Calculated properties

r²SCAN predicts that Al on Ga's site with added H near the interface of amorphous SiO2 on β-Ga2O3(-201) (2.5 Å into the β-Ga2O3 from interface 1) (remark: one site in one model; this method missed its lab check) has an O–H interatomic distance, q = +1 of 0.975 Å, a harmonic O–H stretching wavenumber in charge state +1 of 3539 cm-1, an anharmonic O–H stretching frequency, charge state +1 of 3306 cm-1, a harmonic O–deuterium stretch wavenumber, q = +1 of 2577 cm-1 and an anharmonic O-D stretching frequency, charge state +1 of 2453 cm-1.